trigonal C4GeSi7 (space group No. 156) by optPBE-vdW → theoretical E_g 0.0 eV
tetragonal CsNaVF2Br4 (space group No. 119) by MS2 → net spin moment 0.1 Bohr magnetons per atom
alpha-oxygen, -3% biaxial strain parallel to (100) by rVV10 (remark: doubtful) → direction-averaged hole mass m_h (harmonic mean) 4.405 mₑ
C4H12Cl2PtS2 (space group P21/c) by rVV10 → average electron effective mass 1.21 mₑ
monoclinic YScTe4 (space group No. 15) by DFT-PBEsol → density of electronic states g(E) within roughly 0.4 eV on either side of the Fermi level 0.375 states/eV per atom
orthorhombic BTe (space group No. 42) by hybrid DFT (HSE06) (remark: doubtful) → direction-averaged hole mass m_h (harmonic mean) 0.280 mₑ
Mo2Ti2S3Te5 (space group P3m1) by DFT (r2SCAN) → density of electronic states g(E) within roughly 0.4 eV on either side of the Fermi level 0.374 states/eV per atom
AgAlSnO4 (space group I-4) by DFT (r2SCAN) (remark: doubtful: the gap is so narrow that the bands may be inverted) → average electron effective mass 1.07 mₑ
tetragonal In2AsP (space group No. 123) by hybrid DFT (HSE06) (remark: doubtful: it includes the strain energy of another functional's geometry) → total energy with respect to the P4/nmm-ordered phase 6.922 meV atom⁻¹
monoclinic CaSiP2O8 (space group No. 15) by hybrid DFT (HSE06) → theoretical minimum vertical band gap 7.924 eV, optical transition energy (median) 14.57 eV
Cs2TlI3 (space group Immm) by PET-OMAD-S (machine-learned potential) → bulk elastic modulus 11 GPa
orthorhombic Rh5Pt (space group No. 65) by DFT-PBEsol → density of electronic states g(E) within roughly 0.2 eV on either side of the Fermi level 1.406 states/eV per atom, G_H 162.8 GPa, polycrystalline Young's modulus (Hill) 412.4 GPa, VRH Poisson's ratio 0.267, longitudinal sound velocity v_l (polycrystalline) 5.988 km/s, shear sound speed (polycrystalline) 3.376 km/s